Calculated properties

orthorhombic As1 Ca3 N1 (Pnma), native nitrogen interstitial (N_i) by r²SCAN with HSE06 band edges (remark: further charges may be stable) → transition level ε(+/-) measured from the VBM 0.29 eV, transition level ε(+/-) measured down from the CBM 1.41 eV
tetragonal Ag1 Ba1 F1 Se1 (P4/nmm), potassium at the barium position (K_Ba) by HSE06 hybrid DFT → transition level ε(0/-) measured from the VBM 0.07 eV, transition level ε(0/-) measured down from the CBM 2.19 eV
β-Ga2O3 (C2/m), Be on Ga's site next to C on O's site by PBE0 (remark: Be_Ga–C_O(+5) has rearranged away from the named sites; Be_Ga–C_O(+5) may not be converged) → transition level ε(5+/3+) measured from the VBM 2.58 eV
alpha-ZnP2O6 (C2/c), fluorine at the oxygen position (F_O), crystallographic site 8f, atomic coordinates (0.15, 0.26, 0.19) by HSE06 hybrid DFT → transition level ε(+/-) measured from the VBM 4.93 eV, transition level ε(+/-) measured down from the CBM 2.15 eV